Computed values

Formula & Case & Theory & Remark & Diagonal component of the surface stress tensor along the 5.21 Å cell edge (tension positive) [N/m] & Surface stress τ transverse to the 5.21 Å unit-cell edge (τ > 0 tensile) [N/m] & Magnitude of the surface shear stress along the 5.21 Å cell edge [N/m] \\
\hline
free-standing (010) slab of polar orthorhombic (Pca21) Hf₀.₅Zr₀.₅O₂ with 6 cation layers & polar c axis, alternating Hf and Zr planes, under +3% biaxial strain, clean surfaces & r²SCAN+rVV10 & not checked against measurements; it may have no barrier to the lower form; only metastable & -2.54 & 1.69 & 0.02 \\